Bi2CuO2Br3 (space group Cmcm), gap: HSE06, wavelength: 589, thickness: 500 by r2SCAN with spin-orbit coupling, by independent particles and with the shift to HSE06's gap => spread of the onset of absorption between polarisations with spin-orbit coupling 0.42 eV, limiting solar efficiency of a film 500 nm thick with spin-orbit coupling 8.3 %, electronic permittivity by independent particles with spin-orbit coupling 5.74